First-principles data

[B3LYP-D4/C-PCM] intermediate of the In(OH)F(H2O)-OIn(OH)2(H2O) + HCl reaction (In2O3 cluster model, In–O cleavage, in water), 3 further explicit waters, etchant at 1 mol/L, its parts already together, a path on which the metal first binds the new group; at this point: with the bond whole and a new group other than water on the metal: angle of the new bond relative to the bond to the leaving group = 171 °